Computed values

According to r2SCAN with half a core hole, an O atom (neighbours In at 2.04 Å (which has 5 O), In at 2.09 Å (6 O), In at 2.12 Å (5 O)) in a-In-Zn-O (cation ratio In:Zn = 2:1) (defect-free, quenched sample 3, rearranged to a lower form, 1 eV broadening, energy scale calibrated to ZnO's measured peak) (remark: such values missed their lab check; a learned potential made the glass) has an onset of the O K-edge absorption (where the cross-section reaches 0.25 Mb) of 531.11 eV, a centroid of the O K-edge absorption (over 528 to 548 eV) of 538.45 eV, a peak energy of the O K-edge absorption (1st of 3 peaks) of 534.1 eV, a peak energy of the O K-edge absorption (2nd of 3 peaks) of 538.9 eV and a peak energy of the O K-edge absorption (3rd of 3 peaks) of 541.5 eV.
At the LAK on r2SCAN geometries level, the 3C polytype of SiC (F-43m) in which thallium substitutes for 1.56% of the silicon atoms (7.6×10²⁰ dopants per cm³) (periodic array of neutral dopants, at the undoped r2SCAN lattice, no spin-orbit coupling) (remark: not checked against measurements) shows a magnetic moment per dopant of 0.99 μB, a magnetic moment on Tl of 0.08 μB and a magnetic moment on Tl's neighbors of 0.29 μB.
According to r2SCAN (VASP), iron replacing indium at the intrinsic stacking fault on the (111) plane in cubic indium monoarsenide (F-43m) (charge 0) has a magnetic moment of Fe (on the site nearest the fault plane) of 3.59 μB and a magnetic moment of Fe (far from the fault) of 3.59 μB.
According to rev-vdW-DF2, the band of the Si-H stretch of SiH bonded to three Si (mixed with the As-H stretch of AsH2 bonded to Si; 3 modes per cell) at the reacting site after the step AsH3(g) → AsH2* + H* (at two bonded surface atoms (bare Si and bare Si)) on H/Si(110) (H-capped everywhere but the reacting site) (1.3 nm² cell) (remark: the product may have lower forms) has a mean length of the stretching bonds of 1.506 Å.
At the r2SCAN on r2SCAN+rVV10 geometries level, 2H-MoS2 (P63/mmc) with Re on 4.17% of the Mo sites (7.7×10²⁰ cm⁻³) (bulk layered crystal, periodic array of neutral dopants, at the undoped r2SCAN+rVV10 lattice) (remark: the same calculation in HSE06 missed its lab check) shows a change from spin-orbit coupling in the optical effective mass (undoped host with as many electrons in rigid bands) of 0.0 %.
At the r2SCAN level, hexagonal GaN (P63mc) with Sb substituting for 2.78% of the N atoms (1.2×10²¹ cm⁻³) (periodic array of neutral dopants, at the undoped r2SCAN lattice, no spin-orbit coupling) (remark: not checked against measurements) shows a shift on doping of the lowest level into which the valence band edge splits of -0.154 eV, a spectral weight of the lowest level into which the valence band edge splits of 76 %, a shift on doping of the second-lowest level into which the valence band edge splits of 1.137 eV and a spectral weight of the second-lowest level into which the valence band edge splits of 17 %.
According to TASK on r2SCAN+rVV10 geometries, a shorted capacitor of tetragonal (P4mm) BaTiO3 (001) on SrO-ended SrRuO3(001) and under SrO-ended SrMoO3(001) (17 cation planes thick, ending in TiO2, cubic perovskite SrRuO3 and cubic perovskite SrMoO3 strained to fit the film, abrupt single-domain model, polarized away from the top interface, reached by spontaneous reversal from the opposite polarity) (remark: the same calculation in HSE06 missed its lab check; sensitive to the k-mesh; sensitive to spin; a band edge is near the Fermi level in r2SCAN+rVV10, so carriers may spill into the film) has an electron barrier (interface that the polarization points away from) of 0.51 eV, an electron barrier (interface that the polarization points toward) of 0.29 eV, a hole barrier (interface that the polarization points away from) of 2.11 eV and a hole barrier (interface that the polarization points toward) of 2.33 eV.
At the HSE06-D3(BJ)//r2SCAN+rVV10 level, the reaction N-H* + As(NMe2)3 → N-As(NMe2)2* + HNMe2 (first ligand exchange) on β-Si3N4(0001) with 6.0 NH2 and 6.0 NH per nm² (1.50 nm² cell) (remark: not checked against measurements; includes a rearrangement after desorption) shows a desorption energy of the gaseous product of -1.20 eV.
According to DD-r2SCAN, interstitial N in alpha-aluminum(III) oxide (net spin 1 μB at charge +2 and 2 μB at charge +1) (remark: the same atoms are lower as another defect) has a transition level above valence band (+2/+1) of 3.01 eV and a transition level below conduction band (+2/+1) of 7.14 eV.
At the r2SCAN level, Sn at the coincidence interface of Ir(111) with Ta-terminated WC-type TaN(0001) (substituting on the most compressed Ir site, one solute atom per 1.02 nm², matched at 16:13 surface cells, rotated by 13.9°, TaN strained by 2.7% and 2.7%) (remark: not checked against measurements; an idealized interface, with no sites tried inside the TaN) shows a segregation energy from a substitutional site in bulk Ir (negative if bound) of -0.02 eV.
At the r2SCAN+rVV10 level, the reaction Ga(Me2amd)2* + F* + H(Me2amd)(g) → Ga(Me2amd)3* + HF(g) (Me2amd = N,N'-dimethylacetamidinate) at a top Ga atom (originally bonded to 5 F) on GaF<sub>3</sub>(01-12) at its fivefold site (2.01 nm² cell) (remark: not checked against measurements; a state may be metastable) shows a reaction energy of the ligand's uptake of 1.03 eV.
At the DD-PBE0 on HSE06 geometries level, La incorporated on the Hf sublattice adjacent to Ta incorporated on the Hf sublattice in ordered Hf<sub>0.5</sub>Zr<sub>0.5</sub>O<sub>2</sub> (Pc) (polar orthorhombic phase, Hf and Zr in alternate (001) planes, charge -1, spin 1/2, about C1 symmetry, nucleus: La with 8 O at 2.22 to 2.96 Å, part of the defect, 3.79 Å from the atom with the most spin) (remark: hardly checked against measurements for such a metal; the isotropic part lacks core polarization) shows an isotropic ¹³⁹La hyperfine coupling a of -3.00 MHz and an axial ¹³⁹La hyperfine coupling b (A∥ = a + 2b) of 0.89 MHz.